First-principles data

Q: What does PBEsol give for TaSb2 [Immm]?
A: The atomic volume is 24 Å³ per atom.

Task: estimate the r2SCAN result for RbGaSbH [P3m1].
Answer: CBM effective mass 0.08 mₑ

Q: What does MACE-MPA-0 (machine-learned potential) give for Mg2CdZn3O6 [P3m1] (-0.8% biaxial strain in the (10-10) plane)?
A: The strain energy is 1.161 meV per atom and the average of the two in-plane principal stresses (tension taken as positive) is -2.225 GPa.

Task: estimate the r2SCAN result for Ta2W2Ti [C2/m] (remark: without LO-TO splitting).
Answer: highest phonon wavenumber at q = 0 (without LO–TO splitting) 221 cm-1

Task: estimate the DSH result for AgCdIrH6 [F-43m].
Answer: theoretical bandgap 4.2 eV

Q: What does LDA give for Hf3TiPd2 [P4mm]?
A: The atomic volume is 17 Å³ per atom.

Q: What does LDA give for Ti4N2AsSb [P-6m2]?
A: The atomic volume is 13 Å³ per atom.

Task: estimate the optB88-vdW result for WGe2 [I4/mmm] (+1% uniaxial strain along [110], other dimensions held) (remark: without LO-TO splitting).
Answer: highest phonon wavenumber at q = 0 (without LO–TO splitting) 248 cm-1

Q: What does AM05 give for LiY2RuO6 [P21/c] (remark: not the ground state; doubtful: it includes the strain energy of another functional's geometry)?
A: The formation energy is -2.4 eV/atom.

Q: What does rVV10 give for PtPdSe4 [C2/m] (-1.5% biaxial strain in the (100) plane)?
A: The density of states within about 0.2 eV of the Fermi energy is 0.372 states/eV per atom, the strain energy is 4.424 meV per atom and the average of the two in-plane principal stresses (tension taken as positive) is -2.204 GPa.

Q: What does r2SCAN give for La5SbP4 [Immm]?
A: The calculated density is 5.309 g/cm^3, the average nearest-neighbor distance is 3.033 Å, the unit-cell parameter a is 4.345 Å, the b-axis length is 6.196 Å, the unit-cell parameter c is 21.85 Å and the mean bond length between the La site and its 6 nearest neighbours is 3.088 Å.

Q: What does r²SCAN+rVV10 give for A15 Mo3Sn [Pm-3n]?
A: The density of states within about 0.2 eV of the Fermi energy is 0.566 states/eV per atom.